{"formula": "Sr8Ni4O15", "sg": "C2/m", "xc": "r2SCAN", "theoretical bandgap [eV]": 0.0}
{"formula": "CoMn6Ge", "sg": "Amm2", "xc": "r2SCAN", "theoretical bandgap [eV]": 0.0}
{"formula": "BeMg2O3", "sg": "Pnma", "xc": "r2SCAN", "theoretical bandgap [eV]": 5.0}
{"formula": "TiAl2S4", "sg": "Fd-3m", "xc": "r2SCAN+rVV10", "theoretical bandgap [eV]": 0.0}
{"formula": "Cu2O5Se", "sg": "C2/m", "xc": "r2SCAN+U", "theoretical bandgap [eV]": 1.9}
{"formula": "SnLa2O5", "sg": "P2_1/c", "xc": "r2SCAN+rVV10", "theoretical bandgap [eV]": 3.2}
{"formula": "V2SiS4", "sg": "Fd-3m", "xc": "HSE06", "theoretical bandgap [eV]": 1.6}
{"formula": "TaBi3O8", "sg": "P-1", "xc": "G0W0 with spin-orbit coupling", "theoretical bandgap [eV]": 2.5}
{"formula": "Nb4Mn6CoSi", "sg": "P-3m1", "xc": "r2SCAN", "theoretical bandgap [eV]": 0.0}
{"formula": "cubic perovskite CoSrO3", "xc": "r2SCAN+U", "theoretical bandgap [eV]": 0.0}
{"formula": "SnHf2O6", "sg": "P2_1/c", "xc": "r2SCAN+rVV10", "theoretical bandgap [eV]": 2.7}
{"formula": "GeSb4Te6S", "sg": "P-3m1", "xc": "rev-vdW-DF2", "theoretical bandgap [eV]": 0.1}
{"formula": "V9Co3Ni4C36Cl32", "sg": "P1", "xc": "HSE06", "theoretical bandgap [eV]": 0.4}
{"formula": "KPbP", "sg": "R3m", "case": "no spin", "xc": "r2SCAN+rVV10", "theoretical bandgap [eV]": 0.8}
{"formula": "Mo3AlN5", "sg": "P-1", "xc": "r2SCAN", "theoretical bandgap [eV]": 0.0}
{"formula": "Cs2AgBF6", "sg": "P4/nbm", "xc": "HSEsol", "theoretical bandgap [eV]": 3.1}